DFT results

Within HSE06 with spin–orbit coupling, hole carriers in La3MoN5 in No. 140 is found to have a Seebeck coefficient at 600 K (doping 1e+18 per cm³) of 740 μV/K, a Seebeck coefficient at 600 K (doping 1e+19 per cm³) of 542 μV/K, a Seebeck coefficient at 600 K (doping 1e+20 per cm³) of 344 μV/K and a Seebeck coefficient at 600 K (doping 1e+21 per cm³) of 153 μV/K.

Hole carriers in ZnSnAsP in No. 160 was studied in HSE06 with spin–orbit coupling, where its Seebeck coefficient at 600 K (doping 1e+18 per cm³) equals 552 μV/K, its Seebeck coefficient at 600 K (doping 1e+19 per cm³) equals 364 μV/K, its Seebeck coefficient at 600 K (doping 1e+20 per cm³) equals 186 μV/K and its Seebeck coefficient at 600 K (doping 1e+21 per cm³) equals 58 μV/K.

Within HSE06 with spin–orbit coupling, holes in HgCdS2 in R3m is found to have a Seebeck coefficient at 600 K (doping 1e+18 per cm³) of 661 μV/K, a Seebeck coefficient at 600 K (doping 1e+19 per cm³) of 463 μV/K, a Seebeck coefficient at 600 K (doping 1e+20 per cm³) of 270 μV/K and a Seebeck coefficient at 600 K (doping 1e+21 per cm³) of 106 μV/K.

Electron carriers in walstromite (BaCa2Si3O9) was studied in HSE06 with spin–orbit coupling, where its Seebeck coefficient at 600 K (doping 1e+18 per cm³) equals -479 μV/K, its Seebeck coefficient at 600 K (doping 1e+19 per cm³) equals -284 μV/K and its Seebeck coefficient at 600 K (doping 1e+20 per cm³) equals -113 μV/K.

Electrons in K2TiF6 in P63mc was studied in r2SCAN with spin–orbit coupling (remark: The electrons are so heavy that they may hop rather than move in bands, which the calculation assumes), where its Seebeck coefficient at 600 K (doping 1e+18 per cm³) equals -921 μV/K, its Seebeck coefficient at 600 K (doping 1e+19 per cm³) equals -723 μV/K, its Seebeck coefficient at 600 K (doping 1e+20 per cm³) equals -524 μV/K and its Seebeck coefficient at 600 K (doping 1e+21 per cm³) equals -324 μV/K.

Electron carriers in Ag2GaAlO4 in No. 164 was studied in r2SCAN with spin–orbit coupling, where its Seebeck coefficient at 600 K (doping 1e+18 per cm³) equals -486 μV/K, its Seebeck coefficient at 600 K (doping 1e+19 per cm³) equals -291 μV/K and its Seebeck coefficient at 600 K (doping 1e+20 per cm³) equals -120 μV/K.

Within r2SCAN with spin–orbit coupling, electron carriers in SrGe2O5 in No. 15 is found to have a Seebeck coefficient at 600 K (doping 1e+18 per cm³) of -449 μV/K, a Seebeck coefficient at 600 K (doping 1e+19 per cm³) of -256 μV/K and a Seebeck coefficient at 600 K (doping 1e+20 per cm³) of -95 μV/K.

Within r2SCAN with spin–orbit coupling, electron carriers in AgHgSBr in No. 51 is found to have a Seebeck coefficient at 600 K (doping 1e+18 per cm³) of -443 μV/K, a Seebeck coefficient at 600 K (doping 1e+19 per cm³) of -249 μV/K and a Seebeck coefficient at 600 K (doping 1e+20 per cm³) of -90 μV/K.